Simulation summary

r2SCAN predicts that Li$_{5}$Zr$_{3}$S$_{8}$ (R$\bar{3}$m) has an electrons per atom (filled shells, Zr 4d) of 2.7, an electrons per atom (filled shells, S 3p) of 4.9 and a band centre from the Fermi level (filled shells, S 3p) of -3.88 eV.

r2SCAN predicts that Zr$_{6}$RuCu$_{5}$ (Cmmm) has a magnetisation of 0.13 T and a spin polarisation at Fermi level of -3 %.

r2SCAN predicts that LuSn$_{2}$ (Cmcm) has an elastic constant (C11) of 113 GPa, an elastic constant (C12) of 41.3 GPa, an elastic constant (C13) of 61.9 GPa, an elastic constant (C22) of 91.4 GPa, an elastic constant (C23) of 37.5 GPa and an elastic constant (C33) of 124 GPa.

r2SCAN gives ordered LiCd$_{0.5}$Zn$_{0.5}$F$_{3}$ (R3) an electrons per atom (filled shells, Cd 4d) of 9.9, a band centre from the valence band top (filled shells, Cd 4d) of -5.09 eV, an electrons per atom (filled shells, Zn 3d) of 10, a band centre from the valence band top (filled shells, Zn 3d) of -2.59 eV, an electrons per atom (filled shells, F 2p) of 5.8 and a band centre from the valence band top (filled shells, F 2p) of -2.13 eV.